{"formula": "monoclinic Rb2Ag2PaSe4", "sg": "C2/m", "xc": "r²SCAN+rVV10", "barycentre of the filled part of the Pa 5f band referenced to the valence band edge Ev [eV]": -0.93, "Se 4p electron count per atom (filled states)": 4.8, "barycentre of the filled part of the Se 4p band referenced to the valence band edge Ev [eV]": -3.13}
{"formula": "CeHgBr6", "sg": "P-31m", "xc": "r²SCAN+rVV10", "barycentre of the filled part of the Br 4p band referenced to the valence band edge Ev [eV]": -1.29}
{"formula": "Ba2MnZrSe5", "sg": "Cmc21", "xc": "r²SCAN+rVV10", "barycentre of the filled part of the Se 4p band referenced to the valence band edge Ev [eV]": -2.09}
{"formula": "monoclinic Cu2MgSiSe3S", "sg": "Cm", "xc": "DFT-r2SCAN", "barycentre of the filled part of the S 3p band referenced to the valence band edge Ev [eV]": -4.33}
{"formula": "monoclinic Cs2Pb2S3", "sg": "P2_1/c", "xc": "r²SCAN+rVV10", "barycentre of the filled part of the S 3p band referenced to the valence band edge Ev [eV]": -1.79}
{"formula": "rhombohedral KBiGa2I6", "sg": "R3", "xc": "r²SCAN+rVV10", "barycentre of the filled part of the Ga 4s band referenced to the valence band edge Ev [eV]": -4.01, "Ga 4p electron count per atom (filled states)": 1.2, "I 5p electron count per atom (filled states)": 5.3, "barycentre of the filled part of the I 5p band referenced to the valence band edge Ev [eV]": -2.60}
{"formula": "monoclinic ordered SnSe1.5S0.5", "sg": "Pm", "xc": "r²SCAN+rVV10", "barycentre of the filled part of the S 3p band referenced to the valence band edge Ev [eV]": -2.28}
{"formula": "orthorhombic BaIn4Se7", "sg": "Pmn2_1", "xc": "r²SCAN+rVV10", "barycentre of the filled part of the Se 4p band referenced to the valence band edge Ev [eV]": -1.98}